Calculated properties

formula & symmetry & functional & result \\
\hline
La$_{3}$ScSb$_{5}$ & P6$_{3}$/mcm & r2SCAN+rVV10 & average Bader volume per La atom 23.1 Å^3; average Bader volume per Sc atom 11.9 Å^3; average Bader volume per Sb atom 35.0 Å^3 \\
Ca6MgAg & I4/mmm & r2SCAN & average Bader volume per Ca atom 29.9 Å^3; average Bader volume per Mg atom 54.9 Å^3; average Bader volume per Ag atom 49.7 Å^3 \\
K$_{2}$CdTl$_{3}$ & Cm & r2SCAN & average Bader volume per K atom 23.4 Å^3; average Bader volume per Cd atom 34.8 Å^3; average Bader volume per Tl atom 39.9 Å^3 \\
Zr$_{2}$InSb$_{2}$ & P4/mbm & r2SCAN & average Bader volume per Zr atom 16.2 Å^3; average Bader volume per In atom 26.6 Å^3; average Bader volume per Sb atom 30.5 Å^3 \\
Bi$_{5}$O$_{2}$S$_{5}$ & C2/m & r2SCAN & average Bader volume per Bi atom 22.4 Å^3; average Bader volume per O atom 15.4 Å^3; average Bader volume per S atom 26.6 Å^3 \\
RbNaSr$_{2}$Br$_{6}$ & R3 & r2SCAN+rVV10 & average Bader volume per Rb atom 29.0 Å^3; average Bader volume per Na atom 10.3 Å^3; average Bader volume per Sr atom 19.7 Å^3; average Bader volume per Br atom 46.0 Å^3 \\
C$_{10}$H$_{10}$Cl$_{2}$N$_{2}$O & P$\bar{1}$ & r2SCAN+rVV10 & average Bader volume per C atom 9.4 Å^3; average Bader volume per H atom 6.2 Å^3; average Bader volume per O atom 17.4 Å^3; average Bader volume per N atom 14.0 Å^3; average Bader volume per Cl atom 30.8 Å^3 \\
MnPd$_{6}$Cu & P4/mmm & r2SCAN & average Bader volume per Mn atom 10.7 Å^3; average Bader volume per Pd atom 15.7 Å^3; average Bader volume per Cu atom 11.3 Å^3 \\
SrPtZnGe$_{2}$ & I$\bar{4}$m2 & r2SCAN & average Bader volume per Sr atom 18.1 Å^3; average Bader volume per Pt atom 24.5 Å^3; average Bader volume per Zn atom 14.9 Å^3; average Bader volume per Ge atom 20.6 Å^3 \\
SrMgZnSn2 & P4/nmm & r2SCAN & average Bader volume per Sr atom 21.3 Å^3; average Bader volume per Mg atom 8.0 Å^3; average Bader volume per Zn atom 19.9 Å^3; average Bader volume per Sn atom 40.4 Å^3 \\
C18H26N2Se2Sn & C2 & r2SCAN+rVV10 & average Bader volume per N atom 13.3 Å^3; average Bader volume per H atom 7.0 Å^3; average Bader volume per Sn atom 17.4 Å^3; average Bader volume per C atom 10.2 Å^3; average Bader volume per Se atom 33.3 Å^3 \\
Zr$_{3}$PtP & Cmcm & r2SCAN & average Bader volume per Zr atom 16.0 Å^3; average Bader volume per Pt atom 29.9 Å^3; average Bader volume per P atom 23.3 Å^3 \\